Calculated properties

Compound & System & Theory & Remark & Result \\
\hline
the gas-phase dissociation VCp⁻ → V⁻ + Cp & - & ωB97M-V//ωB97X-D3(BJ) & not checked against measurements; unsure, as CCSD(T) disagrees; a ground state's spin is unsure & reaction energy for dissociation at 0 K 3.33 eV \\
perovskite-type CaTiO₃ & (001) film clamped to the lattice of SrMoO3, space group Pmn21 & PBEsol & not checked against measurements & wavenumber of the lowest-lying optic mode at the Brillouin-zone centre (20-atom cell, no LO–TO splitting) 105 cm-1; max. optical phonon freq. at Γ (20-atom cell, no NAC) 786 cm-1 \\
the aqueous cleavage of the W-O bond of WO2(OH)-OWO2OH (a cluster model of WO3) by HF & 3 further explicit waters, etchant at 1 mol/L, an alternative to the lowest path found, a path on which the metal first binds the new group & LC-ωPBE-D3(BJ)/SMD//B3LYP-D4 & this method missed its lab check; the metal has fewer neighbors than in many solids, so may react far more easily than its film; the metal may hold too few waters; ωB97M-V's barriers on metals are below measured ones; forms with a further bridge, which can be much lower, were left out & Gibbs free energy barrier at 25 °C (largest rise from the reactants or any preceding minimum) 49.4 kJ/mol \\
gas-phase reaction Mo(NtBu)2(NEt2)2 → Mo(NtBu)2(NEt2) + NEt2 & - & PBE0-D3(BJ) & - & Mo-N bond distance to the departing ligand in the reactant complex 1.970 Å; total Mayer-Wiberg bond order to the leaving ligand 0.86; reciprocal of the compliance constant of the bond that breaks 309 N/m; atoms-in-molecules (AIM) charge on the leaving ligand in the reactant -0.46 e; electronic dissociation energy with fragments kept at their geometries in the reactant 344 kJ/mol \\
intermediate of the gas-phase ligand exchange Ir(MeCp)(chd) + AlH3 → IrH(chd) + AlH2(MeCp) & singlet, with both the old and the new bonds; chd: 1,3-cyclohexadiene & PBE0-D3(BJ)//ωB97X-D3(BJ) & not checked against measurements & relative enthalpy ΔH at 298 K (isolated reactants taken as zero) -100.7 kJ/mol \\
a free-standing (110) film of 8 cation layers cut from anatase (I41/amd) TiO2 & bare & r²SCAN on r²SCAN+rVV10 geometries & not checked against measurements & surface energy γ (mean of both faces) 1.31 J/m2; absolute difference in E_vac between the top and bottom surfaces 0.00 eV \\
bare Co(0001) & F atom (in F4S; bonded to S; F-S 1.55 Å; one of 2 alike) of reacted SF6 (split into F4S (on Co) and 2 × F (on Co)), coverage 1.19 per nm² & RPBE ΔSCF on r²SCAN+rVV10 geometries & not checked against measurements; other products may be lower; a charge-transfer final state, so the main line may lie higher & F 1s core-level shift (CLS) from F bound to S in gas-phase SF₆ after conversion to the vacuum scale by adding the adsorbate-free surface's work function -2.66 eV \\
gaseous SiMe2F(NHSiMe3)⁺ & doublet, cation of: fluorodimethyl(trimethylsilylamino)silane & ωB97X-D3(BJ) & - & central atom–ligand distance d(Si–C) 1.839 Å; central atom–ligand distance d(Si–F) 1.593 Å; central atom–ligand distance d(Si–N) 1.818 Å; C-Si-C angle (at the central atom) 119 degrees; C-Si-F angle (at the central atom) 111 degrees; C-Si-N angle (at the central atom) 106 degrees \\
the gas-phase dissociative ionization e⁻ + MgClBr → MgCl + Br⁺ + 2 e⁻ & - & B2GP-PLYP-D3(BJ)//ωB97X-D3(BJ) & not checked against measurements & thermochemical threshold at 0 K 15.72 eV \\
H-terminated Si(100)-(2×1) with one H per dimer atom & reaction Si-H* + ZrCp(NMe2)3 → Si-Zr(C5H5)(NMe2)2* + HNMe2 (ligand exchange on a hydrogen-ended surface), cell cross-section 1.18 nm² parallel to the surface & RPBE//r²SCAN+rVV10 & not checked against measurements; a lower path may exist & ΔE‡ (from the adsorbed state) 0.73 eV; saddle-point energy relative to the separated reactants 1.24 eV; reverse activation energy from the adsorbed products -0.10 eV; Ea,overall incl. desorption (largest energy increase from any state to a later one) 1.34 eV \\
reaction Ru(dmbd)(CO)3* + O* → Ru(dmbd)(CO)2* + CO2* on Ru(0001) & dmbd: 2,3-dimethylbutadiene & r²SCAN+rVV10//rev-vdW-DF2 & the same calculation in rev-vdW-DF2 missed its lab check; a ligand is bound by another atom than usual; only an estimate, as no saddle converged & barrier height from the separately adsorbed reactants 2.02 eV \\
gaseous PbI3⁻ & singlet, anion of: lead triiodide & ωB97X-D3(BJ) & - & harmonic wave number ν̃ of vibration 1 of 6 in order of increasing energy 42 cm-1; harmonic wave number ν̃ of vibration 2 of 6 in order of increasing energy 43 cm-1; harmonic wave number ν̃ of vibration 3 of 6 in order of increasing energy 53 cm-1; harmonic wave number ν̃ of vibration 4 of 6 in order of increasing energy 150 cm-1; harmonic wave number ν̃ of vibration 5 of 6 in order of increasing energy 151 cm-1; harmonic wave number ν̃ of vibration 6 of 6 in order of increasing energy 160 cm-1 \\